| compound | symmetry | method | density ρ [g cm⁻³] | energy above the convex hull of competing phases [meV per atom] | cohesive energy of the solid [eV/atom] |
|---|---|---|---|---|---|
| CaSi<sub>2</sub>S<sub>5</sub> | C2/m | r2SCAN meta-GGA | 2.06 | 96 | 4.38 |